| formula | symmetry | functional | remark | mixing energy relative to NaF and NaCl in the Fm-3m structure [meV atom⁻¹] |
|---|---|---|---|---|
| Na4ClF3 | Pm-3m | PBE | doubtful: the cell and its end members may not have kept one structure | 113.1 |